Calculated properties

Within r²SCAN+rVV10, Tl2InGaBr4 (P2/m) is found to have a volume of 34.2 Å³ per atom.

Na3Tl5I8 (R-3m) was studied in r²SCAN+rVV10, where its volume equals 38.8 Å³ per atom.

Hf6Zr3N (Cmc21) was studied in r²SCAN, where its volume equals 20.8 Å³ per atom.

NdIrGe2 (Immm) was studied in r²SCAN, where its volume equals 19.8 Å³ per atom.

Within r²SCAN+rVV10, Ag2TeSe4 (Pbam) is found to have a volume of 24.6 Å³ per atom.

Within r²SCAN+rVV10, C17H19NO2 (P-1) is found to have a volume of 8.9 Å³ per atom.

La2Rh4InSb3 (P-4m2) was studied in r²SCAN, where its volume equals 21.7 Å³ per atom.

Within r²SCAN, PrGdOs2P2O2 (P4mm) is found to have a volume of 16.6 Å³ per atom.

Within r²SCAN, LaNiGa2 (Cmmm) is found to have a volume of 19.7 Å³ per atom.

Within r²SCAN, Sr2Rh2Sn (Fdd2) is found to have a volume of 25.0 Å³ per atom.

Sc2Pd3Ag4 (C2/m) was studied in r²SCAN, where its volume equals 16.9 Å³ per atom.

Within r²SCAN+rVV10, CaSc2Te4 (Cmcm) is found to have a volume of 29.6 Å³ per atom.

Within r²SCAN, TmCuSn (P63/mmc) is found to have a volume of 20.9 Å³ per atom.

Within r²SCAN, MgAl2 (Fd-3m) is found to have a volume of 18.4 Å³ per atom.

Within r²SCAN, Sc6CrGa2 (P-62m) is found to have a volume of 21.3 Å³ per atom.

Sr5Ge3F (I4/mcm) was studied in r²SCAN, where its volume equals 28.9 Å³ per atom.